Computed values

At the DFT (r2SCAN) level, Fe5GaIn2 (space group P4/mmm, No. 123) (at p = 15 GPa) shows a volume of 13.1 Å³/atom.
According to optPBE-vdW, CoAs2O6 (space group P-31m, No. 162) has a bulk modulus of 150 GPa.
According to DD-r2SCANH, InNbO4 (space group P2/c) (+1.6% uniaxial strain along [100]) has a calculated band gap of 5.32 eV.
At the DFT (PBEsol) level, Ag7In (space group Pmmm) shows a density of states within about 0.2 eV of the Fermi level of 0.263 states/eV per atom.
At the BEEF-vdW level, Zr8W (space group I4/mmm, No. 139) shows a density of states within about 0.2 eV of the Fermi level of 1.632 states/eV per atom.
According to hybrid DFT (HSE06), Hg8Ge (space group I4/mmm, No. 139) has a volume of 24.6 Å³/atom.
According to hybrid DFT (HSE06), EuAuP (space group I-4m2, No. 119) has a net magnetic moment of 2.33 μB/atom.
According to HSE06+D3, HfZr2Se6 (space group P-31m, No. 162) (P-31m-ordered, unlike-pair fraction 67%) has a calculated band gap of 1.05 eV.
At the DFT-LDA level, CdO (cadmium oxide) (space group Fm-3m, No. 225) (under uniaxial strain of -4.5% in the [001] direction) shows a density of states within about 0.2 eV of the Fermi level of 0.122 states/eV per atom, an energy relative to the unstrained cell of 17.43 meV/atom and a uniaxial stress, positive in tension of -10.48 GPa.
At the r2SCAN+rVV10 level, BaRh2P2 (space group I4/mmm, No. 139) (remark: doubtful: it includes the strain energy of another functional's geometry) shows a formation energy of -1.09 eV/atom.
According to PET-OMat-S (machine-learned potential), NpNi2Ge2 (space group I4/mmm, No. 139) has a volume of 16.2 Å³/atom.
According to PET-OMat-S (machine-learned potential), Co5PdAl6 (space group Cmmm, No. 65) (under uniaxial strain of +1% in the [010] direction) has a volume of 12.2 Å³/atom.
At the PET-OMat-S (machine-learned potential) level, V2PdCu (space group P4/mmm, No. 123) (remark: without LO-TO splitting) shows a highest zone-center phonon frequency of 248 cm-1.
At the DFT (r2SCAN) level, PbCd2SSe2 (space group Cm) shows a calculated band gap of 1.94 eV.
At the PET-MAD-S 1.6 (machine-learned potential) level, Ag2AlGaSSe3 (space group P1, No. 1) shows a formation energy of -0.68 eV/atom.
At the hybrid DFT (HSE06) level, Mn2FeSi (space group F-43m, No. 216) (remark: doubtful) shows a density of states within about 0.2 eV of the Fermi level of 0.155 states/eV per atom, a spin polarisation near the Fermi level of 79.55 % and a largest spin moment on one atom of 3.548 μB.